DFT results

Pt2Al (Pnma, No. 62), Ga on the Pt site (GaPt) (site 1 of 2), 1-in-16 replacement by PBEsol -> density of states within about 0.4 eV of the Fermi energy 0.310 states/eV per atom
Ti4Ge2AlPb (P2/m, No. 10) by r²SCAN+SOC -> density of states within about 0.4 eV of the Fermi energy 0.538 states/eV per atom
CoNb3S6 (P6322, No. 182), Sn on the Co site (SnCo), 1-in-4 replacement by r2SCAN -> density of states within about 0.4 eV of the Fermi energy 0.366 states/eV per atom
4H-Ag (P63/mmc), Nb substituting for Ag (site 1 of 2), 1 in 36 by HSE03 -> density of states within about 0.4 eV of the Fermi energy 0.323 states/eV per atom
Fe3PtPdNi3 (P4mm, No. 99) by HSE06 -> density of states within about 0.4 eV of the Fermi energy 0.368 states/eV per atom, near-EF spin polarization -55.51 %, largest atomic spin magnetic moment 3.505 μ_B
TiNi2 (P63/mmc, No. 194), Al on the Ni site (AlNi) (site 1 of 2), 1-in-24 replacement by r2SCAN -> density of states within about 0.4 eV of the Fermi energy 1.225 states/eV per atom
NiB (Cmcm), O substituting for B, 25% O by r²SCAN+rVV10 -> density of states within about 0.4 eV of the Fermi energy 0.465 states/eV per atom
Sr3Al2SnO9 (P-3m1, No. 164), Si on the Al site (SiAl), dopant: Si, 16.7% by HSE06 (remark: doubtful: the average over energy may be far from the value at the Fermi level itself, and can even change the other way) -> density of states within about 0.4 eV of the Fermi energy 0.385 states/eV per atom
Mo2Ga2C (P63/mmc), V substituting for Mo, 6.25% V by r2SCAN -> density of states within about 0.4 eV of the Fermi energy 0.423 states/eV per atom
Cu2HgGeSe2Te2 (Fmm2, No. 42), neutral vacant Ge site (VGe), 32-atom supercell by LDA -> density of states within about 0.4 eV of the Fermi energy 0.470 states/eV per atom
CaF2-type nickel disilicide by rMS-RPBEl -> density of states within about 0.4 eV of the Fermi energy 0.309 states/eV per atom
TaW3S8 (Imm2, No. 44), As on the S site (AsS) (site 4 of 4), 1-in-16 replacement by HSE06+D3(BJ) -> density of states within about 0.4 eV of the Fermi energy 0.189 states/eV per atom
TaW3S7Te (P3m1, No. 156) by LDA -> density of states within about 0.4 eV of the Fermi energy 0.214 states/eV per atom
MoPt3 (I4/mmm, No. 139), neutral vacant Pt site (VPt) (site 2 of 2), 36-atom supercell by rMS-RPBEl -> density of states within about 0.4 eV of the Fermi energy 0.775 states/eV per atom
Co2ZrSi2 (I4/mmm, No. 139), Zn on the Zr site (ZnZr), 1-in-5 replacement by PBEsol -> density of states within about 0.4 eV of the Fermi energy 0.540 states/eV per atom
MgCu9Sn2 (R-3m) by HSE06 -> density of states within about 0.4 eV of the Fermi energy 0.270 states/eV per atom
Sc2Zn2Sn (P4/mbm) by r²SCAN+SOC -> density of states within about 0.4 eV of the Fermi energy 0.454 states/eV per atom
Hf3ZrIr4Ni4 (Cm) by AM05 -> density of states within about 0.4 eV of the Fermi energy 0.743 states/eV per atom
BaIr2BP (I4mm, No. 107) by r2SCAN -> density of states within about 0.4 eV of the Fermi energy 0.257 states/eV per atom
Au4Cu3In (Fmmm, No. 69) by WC -> density of states within about 0.4 eV of the Fermi energy 0.308 states/eV per atom
MnFePtNi9 (Amm2, No. 38) by PBEsol -> density of states within about 0.4 eV of the Fermi energy 1.214 states/eV per atom, near-EF spin polarization -30.96 %, largest atomic spin magnetic moment 3.194 μ_B, Fe2PtNi9–Mn2PtNi9 mixing energy (Cmmm endmembers as reference) 0.225 meV atom⁻¹
HfTi3C3N (R3m) by LDA -> density of states within about 0.4 eV of the Fermi energy 0.198 states/eV per atom
La2GaAl7 (P4mm, No. 99), neutral vacant Al site (VAl) (site 3 of 5), 30-atom supercell by PBEsol (remark: doubtful: the average over energy may be far from the value at the Fermi level itself, and can even change the other way) -> density of states within about 0.4 eV of the Fermi energy 0.458 states/eV per atom
VPd12Ag3 (P4/mmm, No. 123) by LDA -> density of states within about 0.4 eV of the Fermi energy 1.031 states/eV per atom